DFT results

Within PBEsol, CsTlCaSi₄O₁₀ (space group P1̄, no. 2) is found to have a magnetic moment per atom of 0.0 Bohr magnetons per atom.